Calculated properties

Task: estimate the HSE result for K2Te (P4/nmm).
Answer: formation energy per atom -1.08 eV/atom